Computed values

The reaction Zr* + 4 F* + 2 SiCl4(g) → Zr vacancy + ZrF2Cl2(g) + 2 SiFCl3(g) at a top Zr atom (originally bonded to 6 F) on (1̄11)-oriented β-ZrF₄ surface (1.80 nm² surface cell) was studied in ωB97M-V//r²SCAN+rVV10 (remark: r2SCAN+rVV10 missed its lab check on which materials etch), where its overall reaction energy per atom removed equals 2.13 eV. The reaction La* + 3 F* + 2 H2(g) → La vacancy + LaH2F(g) + 2 HF(g) at a top La atom (originally bonded to 9 F) on (0001) surface of LaF₃ (1.33 nm² surface cell) was studied in ωB97M-V//r²SCAN+rVV10 (remark: r2SCAN+rVV10 missed its lab check on which materials etch), where its overall reaction energy per atom removed equals 11.36 eV. The etch reaction ZnF2(s) + HCl(g) → ZnFCl(g) + HF(g) of bulk ZnF2 (P42/mnm) was studied in r²SCAN+rVV10, where its overall reaction energy per atom removed equals 2.18 eV. The reaction In* + 3 F* + 3 SiBr4(g) → In vacancy + InBr3(g) + 3 SiFBr3(g) at a top In atom (originally bonded to 6 F) on (011̄2) surface of InF₃ (1.17 nm² surface cell) was studied in rev-vdW-DF2//r²SCAN+rVV10 (remark: r2SCAN+rVV10 missed its lab check on which materials etch), where its overall reaction energy per atom removed equals 0.46 eV. Within ωB97M-V//r²SCAN+rVV10, the reaction Hf* + 4 F* + 3 HCl(g) → Hf vacancy + HfFCl3(g) + 3 HF(g) at a top Hf atom (originally bonded to 5 F and 1 O) on a-HfO₂ with 6.7 F/nm² (1.19 nm² surface cell) (remark: r2SCAN+rVV10 missed its lab check on which materials etch; one patch of a glass that a learned potential made; the surface is metastable, as it has a lower form) is found to have an overall reaction energy per atom removed of 5.05 eV. Within rev-vdW-DF2//r²SCAN+rVV10, the reaction In* + 3 F* + 3 HCl(g) → In vacancy + InCl3(g) + 3 HF(g) at a top In atom (originally bonded to 3 O and 3 F) on fluorine-terminated bixbyite-type In₂O₃(111) with a F surface density of 3.4 nm⁻² (1.78 nm² surface cell) (remark: r2SCAN+rVV10 missed its lab check on which materials etch) is found to have an overall reaction energy per atom removed of 3.78 eV. The reaction Hf* + 4 F* + 3 Ga(NMe2)3(g) → Hf vacancy + HfF(NMe2)3(g) + 3 GaF(NMe2)2(g) at a top Hf atom (originally bonded to 6 F) on (100) surface of HfF₄ (1.52 nm² surface cell) was studied in RPBE//r²SCAN+rVV10 (remark: r2SCAN+rVV10 missed its lab check on which materials etch), where its overall reaction energy per atom removed equals 1.83 eV. Within HSE06-D3(BJ)//r²SCAN+rVV10, the etch reaction CuCl2(s) + H2(g) → CuHCl(g) + HCl(g) of CuCl₂ bulk phase (C2/m) (remark: only r2SCAN+rVV10 has a lab check's verdict) is found to have an overall reaction energy per atom removed of 3.22 eV.